First-principles data

MgPd2Sn (space group Fm-3m); DFT (r2SCAN); intrinsic resistivity at 300 K 10.1 μΩ cm
MgAl4B (space group No. 191); DFT (r2SCAN); hyperbolic bandwidth 0.00 eV; chroma √(a*² + b*²) 2; L* value 88; CIELAB a* 2; color coordinate b* 1; smallest principal plasma frequency ħω_p 5.50 eV
ZrSnS3 (space group No. 62); r2SCAN+rVV10; hole effective mass in the heaviest direction 1.36 mₑ; energy separation to the next band at the valence band maximum 0.39 eV; smallest splitting between the lowest and next conduction bands near the conduction band minimum 0.00 eV; minimum splitting between the top two valence bands near the VBM 0.13 eV; energy of the lowest opposite-spin conduction state above the conduction band minimum 0.00 eV; splitting between the spin-up and spin-down valence band maxima 0.00 eV
CeIr2 (space group No. 227); DFT (r2SCAN) (remark: the magnetic order is undecided); max. atomic moment 0.36 Bohr magnetons; volume magnetization μ_0M 0.08 T; absolute DOS spin polarization at E_F 4 %; energy of the lowest non-ferromagnetic order relative to the ferromagnetic state 3 meV per magnetic atom